r2SCAN predicts that YPb$_{2}$TaO$_{6}$ in Amm2, No. 38 has a hole conductivity effective mass (directional harmonic mean) of 0.775 m_e. LDA gives cubic CsCdCl$_{3}$ a bulk modulus of 44 GPa. PBE gives the (100) surface of MnGaGe in P4/nmm (3.9 Å film) an electron work function of 4.4 eV. PBEsol predicts that the fluorite-type CoSi$_{2}$(311) surface in Fm$\bar{3}$m, No. 225 (8.0 Å film) has a surface energy γ of 2.3 J/m2. r2SCAN gives the point defect V$_{Pt}^{0}$ in half-Heusler TiPtSn in F$\bar{4}$3m, No. 216 (24-atom cell) an avg. 1NN radial relaxation around the defect (+ outward, − inward) of -0.102 Å and a largest displacement of a host atom of 0.160 Å. PET-OMAD-S (machine-learned potential) gives the TiGeSi(001) surface in C2/c, No. 15 (4.4 Å film) a surface energy γ of 1.7 J/m2. PBEsol gives the SnGeSb$_{2}$Te$_{5}$(010) surface in Cm, No. 8 (12.2 Å film) an IP of 4.5 eV. PBE+D3(BJ) predicts that ScSbSe$_{2}$Te in R3m, No. 160 has a C13 of 22.85 GPa, a C33 of 60.83 GPa, a C44 of 28.42 GPa and a Hill-averaged Poisson ratio of 0.233. PBE predicts that orthorhombic tridymite (SiO2) in C2221 has a theoretical bandgap energy of 5.6 eV. When SiO2 (phase not stated) is measured, the band gap is 9.0 eV (indirect). PBE gives the B33 ZrNi(110) surface in Cmcm, No. 63 (6.3 Å film) a surface energy γ of 1.9 J/m2. r2SCAN gives CuInSTe in R3m, No. 160 a lattice constant a of 4.207 Å and a cell parameter along the c axis of 20.28 Å. r²SCAN+D3(BJ) predicts that the point defect O$_{i}^{0}$ in TaMo$_{3}$S$_{8}$ in Pmm2, No. 25 (24-atom cell, from the pure elements) has a formation enthalpy of -0.1 eV.